Computed values

HSE06 on r²SCAN geometries predicts that an O atom (bonded to 2 In, 1 Ga and 1 Zn; to 1 In, 1 Ga and 1 Zn without the defect; 3.08 Å from the defect) at an O vacancy holding one H (charge +1; as H on metal; the missing O was bonded to 1 In, 1 Ga and 2 Zn; nearest metals Zn at 1.9 Å, Zn at 2.0 Å, Ga at 2.1 Å, In at 2.4 Å and In at 3.3 Å) in non-crystalline In–Ga–Zn oxide with [In]:[Ga]:[Zn] = 2:3:1 (remark: such values missed their lab check; a learned potential made the glass; the sign means little, as η is near 1) has a quadrupole coupling C_Q of ¹⁷O of 3.67 MHz.
HSE06 on r²SCAN geometries predicts that an O atom (bonded to 1 In and 3 Zn at 1.95 to 2.51 Å) in amorphous indium-zinc oxide (1:2 In:Zn) (quenched structure 6, no defects) (remark: such values missed their lab check; a learned potential made the glass) has a quadrupole coupling C_Q of ¹⁷O of 4.81 MHz.
HSE06 on r²SCAN geometries predicts that an O atom (neighbours Zn at 1.95 Å (which has 4 O), Zn at 1.97 Å (4 O), Zn at 1.99 Å (4 O), Zn at 2.01 Å (4 O); 2.16 Å from the defect) at an O vacancy (charge +2; the missing O was bonded to 4 Zn; nearest metals Zn at 2.1 Å, Zn at 2.4 Å, Zn at 2.5 Å, Zn at 2.5 Å and Zn at 3.0 Å) in amorphous Ga-Zn oxide (Ga:Zn = 1:5) (remark: such values missed their lab check; a learned potential made the glass) has a quadrupole coupling C_Q of ¹⁷O of -1.24 MHz and a field-gradient asymmetry η of 0.51.
HSE06 on r²SCAN geometries gives an O atom (bonded to 1 In, 1 Ga and 1 Zn; 3.77 Å from the defect) at an O vacancy with one H 3.6 Å away (charge -1; as H on metal; the missing O was bonded to 1 Ga and 3 Zn; the metals nearest to the vacant site are Zn at 1.2 Å, Ga at 1.6 Å, Zn at 2.4 Å, Ga at 3.0 Å and Ga at 3.5 Å) in non-crystalline In–Ga–Zn oxide with [In]:[Ga]:[Zn] = 1:3:2 (remark: such values missed their lab check; a learned potential made the glass; metals trap two of the electrons, and in HSE06 such forms are almost never as stable as charge +1) a quadrupole coupling C_Q of ¹⁷O of 4.57 MHz.
LAK on r²SCAN geometries predicts that an O atom (bonded to 2 Ga and 1 Zn; 3.70 Å from the defect) at interstitial H (charge +1; as a hydroxyl; nearest metals Ga at 2.4 Å, Zn at 2.5 Å, Zn at 2.5 Å, Ga at 2.6 Å and Ga at 2.8 Å) in amorphous Ga-Zn oxide (Ga:Zn = 5:1) (remark: such values missed their lab check; a learned potential made the glass) has a quadrupole coupling C_Q of ¹⁷O of 4.81 MHz.
r2SCAN meta-GGA gives an O atom (bonded to 2 In and 1 Ga; to 3 In and 1 Ga without the defect; 3.93 Å from the defect) at interstitial H (charge -1; as a hydroxyl; nearest metals Zn at 2.5 Å, In at 2.7 Å, Zn at 2.7 Å, Zn at 2.8 Å and In at 3.1 Å) in non-crystalline In–Ga–Zn oxide with [In]:[Ga]:[Zn] = 2:1:3 (remark: such values missed their lab check; a learned potential made the glass; metals trap two of the electrons, and in HSE06 such forms are almost never as stable as charge +1; includes a lasting rearrangement of the glass) a quadrupole coupling C_Q of ¹⁷O of 4.52 MHz and a field-gradient asymmetry η of 0.04.
HSE06 on r²SCAN geometries predicts that an O atom (bonded to 2 In and 1 Zn; 3.05 Å from the defect) at interstitial H (charge -1; as a hydroxyl; nearest metals Zn at 2.4 Å, In at 2.5 Å, Zn at 2.8 Å, Zn at 2.8 Å and Zn at 2.9 Å) in amorphous indium-zinc oxide (2:1 In:Zn) (remark: such values missed their lab check; a learned potential made the glass; it may ionize in a larger cell; metals trap two of the electrons, and in HSE06 such forms are almost never as stable as charge +1; includes a lasting rearrangement of the glass) has a quadrupole coupling C_Q of ¹⁷O of 4.46 MHz.
LAK on r²SCAN geometries predicts that an O atom (bonded to 2 Ga and 1 Zn; 3.51 Å from the defect) at interstitial H (charge -1; as a hydroxyl; nearest metals Zn at 2.4 Å, Zn at 2.5 Å, Ga at 2.6 Å, Ga at 2.8 Å and Zn at 3.0 Å) in amorphous Ga-Zn oxide (Ga:Zn = 1:1) (remark: such values missed their lab check; a learned potential made the glass; metals trap two of the electrons; includes a lasting rearrangement of the glass) has a quadrupole coupling C_Q of ¹⁷O of -4.76 MHz.
LAK on r²SCAN geometries predicts that an O atom (bonded to 3 In; 1.94 Å from the defect) at interstitial H (charge +1; as a hydroxyl; nearest metals Ga at 2.5 Å, In at 2.6 Å, In at 2.9 Å, In at 3.0 Å and In at 3.1 Å) in amorphous In-Ga oxide (In:Ga = 3:1) (remark: such values missed their lab check; a learned potential made the glass) has a quadrupole coupling C_Q of ¹⁷O of 3.29 MHz.
HSE06 on r²SCAN geometries gives an O atom (bonded to 1 Ga and 2 Zn; 3.59 Å from the defect) at an O vacancy (charge 0; the missing O was bonded to 2 In and 1 Ga; nearest metals In at 1.5 Å, Ga at 1.7 Å, Zn at 2.5 Å, In at 2.7 Å and Ga at 3.0 Å) in low-density non-crystalline InGaZnO4 (mass density 4.75 g/cm³) (remark: such values missed their lab check; a learned potential made the glass; includes a lasting rearrangement of the glass; the sign means little, as η is near 1) a quadrupole coupling C_Q of ¹⁷O of 4.93 MHz.
LAK on r²SCAN geometries gives an O atom (bonded to 4 In; 3.45 Å from the defect) at an O vacancy holding one H (charge -1; as H on metal; the missing O was bonded to 1 In and 3 Zn; nearest metals Zn at 2.2 Å, Zn at 2.2 Å, Zn at 2.2 Å, In at 2.3 Å and Zn at 2.7 Å) in amorphous indium-zinc oxide (1:1 In:Zn) (remark: such values missed their lab check; a learned potential made the glass; it may ionize in a larger cell; metals trap two of the electrons, and in HSE06 such forms are almost never as stable as charge +1) a quadrupole coupling C_Q of ¹⁷O of 1.39 MHz.
HSE06 on r²SCAN geometries gives an O atom (bonded to 1 In, 1 Ga and 1 Zn at 1.82 to 2.06 Å) in non-crystalline In–Ga–Zn oxide with [In]:[Ga]:[Zn] = 1:1:2 (quenched structure 7, no defects) (remark: such values missed their lab check; a learned potential made the glass) a quadrupole coupling C_Q of ¹⁷O of 5.23 MHz.